First-principles data

At the vdW-DF3-opt1 level, Sc2W2C3 (space group C2/m) shows a density of states within about 0.2 eV of the Fermi level of 0.333 states/eV per atom. According to DFT-HSE06, Nb3W2Mo2 (space group R-3m) has a density of states within about 0.2 eV of the Fermi level of 0.464 states/eV per atom. At the DFT-HSE06 level, the RuPtNi2Al4 (110) surface (space group P4mm) (8.5 Å slab) shows a density of states within about 0.2 eV of the Fermi level of 0.247 states/eV per atom. According to LDA+SOC, RuFeIr4 (space group Pmmm) has a density of states within about 0.2 eV of the Fermi level of 1.032 states/eV per atom, a largest spin moment on one atom of 1.645 μB and a largest orbital moment on one atom, in size of 0.103 μB. According to DFT-PBEsol, the ScNb2Si2 (100) surface (space group P4/mbm) (13.7 Å slab) has a density of states within about 0.2 eV of the Fermi level of 0.747 states/eV per atom. At the DFT-PBEsol level, VAu3 (space group P63/mmc) (remark: not the ground state) shows a density of states within about 0.2 eV of the Fermi level of 1.076 states/eV per atom, a spin polarisation near the Fermi level of 51.52 % and a largest spin moment on one atom of 2.076 μB. At the DFT-HSE06 level, TbNi2B2C (space group I4/mmm) shows a density of states within about 0.2 eV of the Fermi level of 0.280 states/eV per atom, a spin polarisation near the Fermi level of 21.26 % and a largest spin moment on one atom of 5.982 μB. At the r2SCAN+SOC level, the Pd3Cu (0001) surface (space group P63/mmc) (6.7 Å slab) (remark: doubtful) shows a density of states within about 0.2 eV of the Fermi level of 1.352 states/eV per atom.